r²SCAN predicts that the recoil ejection of Pt from the surface of bare Pt(100) surface (outward normal kick, outermost Pt site with 8 Pt-Pt bonds to the surface, 1.23 nm² surface cell at 0 K) has a mean length of its Pt-Pt bonds to the surface before the kick of 2.77 Å, a q_Bader of the kicked Pt (before the kick) of -0.06 e and an average Bader charge on the bonded Pt neighbours prior to recoil of 0.00 e.